Crystal & Symmetry & Functional & Remark & Total-energy difference E − E(ordered I212121) [meV/atom] \\
\hline
CdSnAsP & P1 & hybrid DFT (HSE06) & doubtful: it includes the strain energy of another functional's geometry & 2.585 \\